Compound; Case; Method; Remark; Result
(La, Ta):ZrO2, antipolar orthorhombic Pbca, La/(all cations) = 6.25%, Ta/(all cations) = 6.25%; on a (001) polar-phase template at -2% epitaxial strain, in its own energetically favored orientation, one Zr28La2Ta2O64 quasirandom configuration; HSE06 on r2SCAN+rVV10 geometries; not checked against measurements; computed band gap (counting any defect levels) 5.1 eV
polar orthorhombic (Pca21) Hf0.25Zr0.75O2 with Sr on 3.12% of the cation sites and compensating vacancies on 1.56% of the O sites; stress-free, one quasi-random Zr24Hf7SrO63 cell, lowest unconstrained path found for polarization reversal in 32 formula units; HSE06 on r2SCAN+rVV10 geometries; -; computed band gap (at the transition state) 5.4 eV
Sr-site co-substituted SrHfO3 perovskite (1 La + 1 Na, 8-f.u. cell); configuration: lowest-energy found, stress: none, space group: Pm; DD-PBE0 on r2SCAN+rVV10 geometries; not checked against measurements; computed band gap 6.5 eV
Sc,W-codoped polar orthorhombic ZrO2 (Pca2₁) with 12.5% Sc and 6.25% W on the cation sites; no applied stress, one SQS realization with cell contents Zr26Sc4W2O64; DFT-HSE06; not checked against measurements; computed band gap (counting any defect levels) 4.0 eV
Ce-substituted Pca2₁ HfO2, 6.25% of cation sites; (001) layer biaxially strained by +1%, one Hf30Ce2O64 quasirandom cell, no configurational averaging; DFT-r2SCAN; not checked against measurements; computed band gap (counting any defect levels) 2.3 eV
bilayer of GaSe-type Ga2SSe (S-Ga-Ga-Se from the bottom) on GaSe in AbbA CbbC stacking; stacking notation starts at the bottom, capitals mark anions, common in-plane lattice imposed on the layers; rev-vdW-DF2; not checked against measurements; computed band gap 1.4 eV
Li and Y co-doped wurtzite ZnO (8.33% and 8.33% of cation sites, respectively); no applied stress, one SQS realization with cell contents Zn40Li4Y4O48; HSE06 on r2SCAN+rVV10 geometries; this method missed its lab check; computed band gap (counting any defect levels) 2.7 eV
anatase TiO2:Y (2 Y replacing Ti, 1 O vacancy, 24-formula-unit cell); configuration: lowest-energy found, stress: none, space group: Pm; DD-PBE0 on r2SCAN+rVV10 geometries; not checked against measurements; computed band gap 3.6 eV
bilayer of GaSe-type Ga2SSe (Se-Ga-Ga-S from the bottom) on ZrS2 in AbC BccB stacking; stacking notation starts at the bottom, capitals mark anions, common in-plane lattice imposed on the layers; rev-vdW-DF2 with spin-orbit coupling; not checked against measurements; computed band gap 0.6 eV
wurtzite ZnS doped with 25% Mg on the cation sites; no applied stress, one SQS realization with cell contents Zn36Mg12S48; DFT-HSE06; this method missed its lab check; computed band gap (counting any defect levels) 3.6 eV
P21/c-ZrO2; ε_xx = ε_yy = +2% referred to the polar phase's (011) plane, this phase's own lowest-energy orientation; HSE06 on r2SCAN+rVV10 geometries; not checked against measurements; computed band gap 5.5 eV
Zn and Ge co-doped wurtzite AlN (12.5% and 12.5% of cation sites, respectively); fully relaxed, one Al36Zn6Ge6N48 SQS, lowest unconstrained polarization switching pathway found for 48 f.u.; HSE06 on r2SCAN+rVV10 geometries; -; computed band gap (at the transition state) 3.4 eV
monoclinic P21/c ZrO2 co-doped with Ge (6.25%) and Sn (6.25%) on the cation sublattice; no applied stress, one SQS realization with cell contents Zr28Ge2Sn2O64; DFT-HSE06; not checked against measurements; computed band gap (counting any defect levels) 5.3 eV
tetragonal (P42/nmc) Hf0.5Zr0.5O2 with Mg on 3.12% of the cation sites, compensating vacancies on 1.56% of the O sites and uncompensated vacancies on 1.56% of the O sites; stress-free, one quasi-random Zr16Hf15MgO62 cell; HSE06 on r2SCAN+rVV10 geometries; not checked against measurements; computed band gap (counting any defect levels) 2.2 eV
polar orthorhombic (Pca21) HfO2 with La on 6.25% of the cation sites and compensating vacancies on 1.56% of the O sites; (111) layer biaxially strained by +2%, one Hf30La2O63 quasirandom cell, no configurational averaging; DFT-r2SCAN; not checked against measurements; computed band gap (counting any defect levels) 4.1 eV
aluminum- and silicon-doped Pca2_1 HfO2 with the two dopants on 12.5% and 6.25% of the cation sites respectively and 3.12% of the O sites vacant for charge compensation; fully relaxed, one Hf26Al4Si2O62 SQS, lowest unconstrained polarization switching pathway found for 32 f.u.; HSE06 on r2SCAN+rVV10 geometries; the saddle is unconfirmed; computed band gap (at the transition state) 5.2 eV